aluminium orthovanadate (space group P6422) was studied in PBE, where its D_calc equals 2.25 g/cm^3, its formation energy with respect to competing phases equals -56 meV/atom and its E_coh equals 6.19 eV per atom.